First-principles data

Task: estimate the DFT (PBEsol) result for La2Co2Ge in R-3m.
Answer: volume 23.7 Å³ per atom

Task: estimate the rMS-RPBEl result for C5 Pb2 Si5 Sn2 in R3m, no. 160 (fixed Ge2Si5C5Sn2 cell).
Answer: density of states within about 0.4 eV of the Fermi level 0.236 states/eV per atom

Q: What does SevenNet-l3i5 (machine-learned potential) give for As1 Ga6 N1 P4 in P3m1, no. 156?
A: The volume is 19.6 Å³ per atom.

Task: estimate the r2SCAN meta-GGA result for Al1 C2 Ga1 Nb6 in Amm2, no. 38 (+3% isotropic strain within the (010) plane) (remark: doubtful: the average over energy may be far from the value at the Fermi level itself, and can even change the other way).
Answer: density of states within about 0.2 eV of the Fermi level 0.407 states/eV per atom

Task: estimate the DFT (PBEsol) result for Li1 Mn1 O1 Sb1 in Pmma, no. 51 (fixed LiMnAsO cell).
Answer: density of states within about 0.4 eV of the Fermi level 0.287 states/eV per atom and largest spin moment on one atom 2.528 μB

Task: estimate the PET-MAD-S 1.6 (machine-learned potential) result for Ge1 Pb7 Sn8 in P-4, no. 81 (-0.8% isotropic strain within the (110) plane).
Answer: volume 37.0 Å³ per atom

Q: What does GAM give for Hg2 Mn2 S1 Te3 in Pmmm, no. 47?
A: The net magnetic moment is 1.23 μB per atom.

Task: estimate the rVV10 result for Hf2 S2 Se1 Te1 in Cm, no. 8 (Cm ordering, 50% unlike pairs).
Answer: bulk modulus 35 GPa